First-principles data

alpha-Al₂O₃ (R3̄c), vacancy-carbon pair (V_Al–C_Al), charge -2, atom: C with 3 O at 1.29 Å, part of the defect | HSE06 ΔSCF on r²SCAN geometries (remark: such values missed their lab check) | C 1s binding energy minus that of carbon substituting for aluminum in charge state +1 -0.91 eV
electron-attachment-induced cleavage of vapor-phase AlF₃ into neutral AlF₂ and the atomic fluorine anion | r²SCAN-D4//ωB97X-D3(BJ) (remark: not checked against measurements) | thermodynamic threshold energy at 0 K 3.20 eV
additional rhodium atom in the amorphous Ru₅₀Ta₅₀ matrix, relaxed from the largest voids, mean over sites | RPBE on r²SCAN geometries (remark: not checked against measurements; a learned potential made the glass) | solution energy with respect to elemental bulk Rh -0.17 eV
Si0.5Ge0.5(100)-(2×1), with one H on each dimer atom, surface Si atom (bonded to H, Si and Ge, and to C of the adsorbate; level with the adsorbate-free surface's top heavy atom) beside reacted CF2 (inserted into a surface Ge-Si bond), coverage 0.82 per nm² | PBEsol ΔSCF on r²SCAN+rVV10 geometries (remark: one random arrangement of the alloy; other products may be lower) | Si 2p3/2 XPS peak position on a binding-energy scale zeroed at the adsorbate-free surface's vacuum level and calibrated with one measured line 104.41 eV | ΔEB(Si 2p3/2) relative to the substrate line 0.32 eV
bare Rh(111), ordered monolayer of the thiol C8H18S (R-SH → RS* + ½ H2, R = octyl), 5.36 molecules per nm², 1 per cell | optB88-vdW on rev-vdW-DF2 geometries (remark: this kind of calculation missed its lab check; such changes were mostly too negative; noisy by about 0.05 eV) | work function shift relative to the uncoated surface -1.94 eV
gaseous BH2(NMe3)⁺, singlet, cation of: dihydrido(trimethylamine)boron | ωB97X-D3(BJ) | q_Hirshfeld(B) 0.29 e | Hirshfeld charge q per single-atom H ligand on the central B -0.02 e | Hirshfeld charge on the trimethylamine ligand 0.75 e
the (121) twin boundary in monoclinic HfO2 | r2SCAN (remark: from thin grains and few k-points, so it can be tenths of an eV off) | E_HOMO − E_VBM,bulk 0.07 eV | lowest empty level relative to the bottom of the bulk conduction band 0.00 eV
second intermediate in the aqueous cleavage of the Si-Si bond of Si(OH)F-Si on an edge of a ten-atom cage cut from silicon and capped with H, as on a (100) face (a cluster model of silicon) by HF2⁻, 3 further explicit waters, etchant at 1 mol/L, associative path; at this point: with the bond broken and a new group on the center | B3LYP-D4/C-PCM | Si–Si distance to the leaving group 4.242 Å
reduced-density amorphous InGaZnO₄ (ρ = 5.53 g cm⁻³), In atom (bonded to 6 O at 2.05 to 2.34 Å), defect-free, quenched sample 5 | r²SCAN with semicore states (remark: such values missed their lab check, which had only other elements; a learned potential made the glass) | ¹¹⁵In nuclear quadrupole coupling constant (C_Q) 139 MHz
fluorine incorporated in place of oxygen in an amorphous oxide of In, Ga and Zn in the atomic ratio 4:1:1, at an O site originally bonded to Ga at 1.98 Å, In at 2.11 Å, In at 2.23 Å, In at 2.43 Å, Fermi level at the conduction band minimum, against ½F2 and ½O2 | r2SCAN (remark: a learned potential made the glass; not checked against measurements; one site in one model; in a larger cell the conduction band may take its electrons; includes a lasting rearrangement of the glass) | ΔEf (charge -1) 0.66 eV
cubic Ta (Im3̄m), molybdenum diffusion by exchange with a vacancy, on Ta's site, paired with a vacancy of Ta | r2SCAN | Q_Bader(Mo), lowest-energy state -0.77 e | Mo magnetic moment in the lowest-energy configuration 0.0 Bohr magnetons | relaxation volume in the lowest-energy state -10.3 Å^3 | minimum Mo-Ta distance in the ground state 2.79 Å
silicon (100)-(2×1) with a single bromine on each dimer atom, etch step (*Si)SiBr3 → *SiBr + SiBr2(g) (SiBr2 leaving; once the site has reacted with 2 HBr), 1.18 nm² cell | transition-state theory on HSE06-D3(BJ)//r²SCAN+rVV10 with a ωB97M-V cluster correction (remark: r2SCAN+rVV10 missed its lab check on barriers; includes the strain of a crowded layer) | log10 of the rate coefficient for barrier crossing in s⁻¹ at 25 °C -9.6 | log10 of the rate coefficient for barrier crossing in s⁻¹ at 250 °C 0.3 | log10 of the rate coefficient for barrier crossing in s⁻¹ at 600 °C 5.6
a-SiO₂ slab with 4.1 surface OH per nm², reaction O-H* + Mo(NMe2)4 → O-Mo(NMe2)3* + HNMe2 (Mo(NMe2)4 = tetrakis(dimethylamido)molybdenum) at a full inhibitor layer of acetic acid (bound by AcOH + OH* → C2H3O2* + H2O; 3.4 per nm²), less one molecule per cell,, 1.45 nm² cell, gas at 10 Pa | transition-state theory on r²SCAN+rVV10 (remark: not checked against measurements; from a constrained structure, not a true saddle; one patch of a glass that a learned potential made; the slab has a lower form; with estimated vibrations) | log10 of the net rate per site in s⁻¹ at 150 °C, ignoring competing reactions 1.1 | log10 of the net rate per site in s⁻¹ at 250 °C, ignoring competing reactions -0.1 | log10 of the net rate per site in s⁻¹ at 350 °C, ignoring competing reactions -0.8
c-BP, molybdenum atom occupying a boron lattice site, charge +1, 2 unpaired electrons, no free-carrier scattering, 1e20 defects/cm³ | HSE06 (partly with r²SCAN force constants) + T-matrix and Boltzmann transport (remark: the same calculation in r2SCAN missed its lab check on dopants that give free carriers; leaves out scattering by the defect's spin or reorientation; from a small supercell, whose images affect the defect strongly) | average defect scattering rate of 1.5 THz phonons from the force-constant difference alone 0.19 ns⁻¹ | average defect scattering rate of 2 THz phonons from the force-constant difference alone 0.62 ns⁻¹ | average defect scattering rate of 3 THz phonons from the force-constant difference alone 3.9 ns⁻¹ | average defect scattering rate of 4 THz phonons from the force-constant difference alone 20 ns⁻¹ | average defect scattering rate of 6 THz phonons from the force-constant difference alone 150 ns⁻¹ | average defect scattering rate of 8 THz phonons from the force-constant difference alone 170 ns⁻¹
breakup of the free negative ion GaF(OH)₂⁻ into Ga(OH)₂⁻ and F fragments | ωB97M-V//ωB97X-D3(BJ) (remark: not checked against measurements) | dissociation energy at 0 K 4.16 eV
In-Ga-Zn oxide (amorphous, 1:2:1 metal atomic ratio), Ga atom (bonded to 4 O at 1.83 to 1.89 Å) (the lower in coupling of 2 such), defect-free, quenched sample 2 | r2SCAN (remark: such values missed their lab check; a learned potential made the glass) | ⁷¹Ga quadrupolar coupling constant C_Q -18.0 MHz | EFG asymmetry parameter η 0.65